ZrP2Se6 in R3
functional: r2SCAN + SOC
valence spin splitting: 52 meV
conduction spin splitting: 42 meV

Sr2NBr in P63/mmc
functional: r2SCAN + SOC
valence spin splitting: 0.00 meV
valence spin splitting coefficient α: 0.00 eV Å
conduction spin splitting: 0.00 meV
conduction spin splitting coefficient α: 0.00 eV Å

C14H12ClN3OS in P-1
functional: r2SCAN + SOC
valence spin splitting: 0.00 meV
valence spin splitting coefficient α: 0.00 eV Å
conduction spin splitting: 0.00 meV
conduction spin splitting coefficient α: 0.00 eV Å

AgMgInF6 in P42nm
functional: r2SCAN + SOC
valence spin splitting: 0.00 meV
valence spin splitting coefficient α: 0.06 eV Å
conduction spin splitting: 0.00 meV

calcium aluminum selenide (CaAl2Se4) in P4/nbm
functional: r2SCAN + SOC
valence spin splitting: 0.00 meV
valence spin splitting coefficient α: 0.00 eV Å
conduction spin splitting: 0.00 meV
conduction spin splitting coefficient α: 0.00 eV Å

RhSbS3 in P21/m
functional: r2SCAN + SOC
valence spin splitting: 0.00 meV
valence spin splitting coefficient α: 0.00 eV Å
conduction spin splitting: 0.00 meV
conduction spin splitting coefficient α: 0.00 eV Å

bismuth copper indium selenide (Bi2CuInSe5) in Cmc21
functional: r2SCAN + SOC
valence spin splitting: 0.00 meV
conduction spin splitting: 0.00 meV
conduction spin splitting coefficient α: 0.23 eV Å

NaTi2(AsO4)3 in R-3c
functional: r2SCAN + SOC
valence spin splitting: 0.00 meV
valence spin splitting coefficient α: 0.00 eV Å
conduction spin splitting: 0.00 meV
conduction spin splitting coefficient α: 0.00 eV Å

SrMgP2O7 in P21/c
functional: r2SCAN + SOC
valence spin splitting: 0.00 meV
valence spin splitting coefficient α: 0.00 eV Å
conduction spin splitting: 0.00 meV
conduction spin splitting coefficient α: 0.00 eV Å

Ag2Cd3(P2O7)2 in P-1
functional: r2SCAN + SOC
valence spin splitting: 0.00 meV
valence spin splitting coefficient α: 0.00 eV Å
conduction spin splitting: 0.00 meV
conduction spin splitting coefficient α: 0.00 eV Å

Na3WO4F in Pnma
functional: r2SCAN + SOC
valence spin splitting: 0.00 meV
valence spin splitting coefficient α: 0.00 eV Å
conduction spin splitting: 0.00 meV
conduction spin splitting coefficient α: 0.00 eV Å

NaB(OH)4 in P21/c
functional: r2SCAN + SOC
valence spin splitting: 0.00 meV
valence spin splitting coefficient α: 0.00 eV Å
conduction spin splitting: 0.00 meV
conduction spin splitting coefficient α: 0.00 eV Å

K2PdTeSe in Imm2
functional: r2SCAN + SOC
valence spin splitting: 120 meV
valence spin splitting coefficient α: 0.58 eV Å
conduction spin splitting: 58 meV

TlCdPS4 in P21/m
functional: r2SCAN + SOC
valence spin splitting: 0.00 meV
valence spin splitting coefficient α: 0.00 eV Å
conduction spin splitting: 0.00 meV
conduction spin splitting coefficient α: 0.00 eV Å

C6H4BrNO in P21/c
functional: r2SCAN + SOC
valence spin splitting: 0.00 meV
valence spin splitting coefficient α: 0.00 eV Å
conduction spin splitting: 0.00 meV
conduction spin splitting coefficient α: 0.00 eV Å

CaHBr in P4/nmm
functional: r2SCAN + SOC
valence spin splitting: 0.00 meV
valence spin splitting coefficient α: 0.00 eV Å
conduction spin splitting: 0.00 meV
conduction spin splitting coefficient α: 0.00 eV Å

CeTaO4Br in C2/m
functional: r2SCAN + SOC
valence spin splitting: 0.00 meV
valence spin splitting coefficient α: 0.00 eV Å
conduction spin splitting: 0.00 meV
conduction spin splitting coefficient α: 0.00 eV Å

indium niobium fluoride (InNbF6) in Fm-3m
functional: r2SCAN + SOC
valence spin splitting: 0.00 meV
valence spin splitting coefficient α: 0.00 eV Å
conduction split off energy: 0.13 eV
conduction spin splitting: 0.00 meV
conduction spin splitting coefficient α: 0.00 eV Å

strontium zinc phosphide (SrZnP14) in Pnma
functional: r2SCAN + SOC
valence spin splitting: 0.00 meV
valence spin splitting coefficient α: 0.00 eV Å
conduction spin splitting: 0.00 meV
conduction spin splitting coefficient α: 0.00 eV Å

cesium mercury chloride (Cs6HgCl8) in R-3
functional: r2SCAN + SOC
valence spin splitting: 0.00 meV
valence spin splitting coefficient α: 0.00 eV Å
conduction spin splitting: 0.00 meV
conduction spin splitting coefficient α: 0.00 eV Å

TlGeSbO6 in P-31c
functional: r2SCAN + SOC
valence spin splitting: 0.00 meV
valence spin splitting coefficient α: 0.00 eV Å
conduction spin splitting: 0.00 meV
conduction spin splitting coefficient α: 0.00 eV Å

potassium lead fluoride (K5Pb2F13) in C2/m
functional: r2SCAN + SOC
valence spin splitting: 0.00 meV
valence spin splitting coefficient α: 0.00 eV Å
conduction spin splitting: 0.00 meV
conduction spin splitting coefficient α: 0.00 eV Å

C13H8ClNO3 in P-1
functional: r2SCAN + SOC
valence spin splitting: 0.00 meV
valence spin splitting coefficient α: 0.00 eV Å
conduction spin splitting: 0.00 meV
conduction spin splitting coefficient α: 0.00 eV Å

K(H2S)(SH) in Cmc21
functional: r2SCAN + SOC
valence spin splitting: 0.00 meV
conduction spin splitting: 1 meV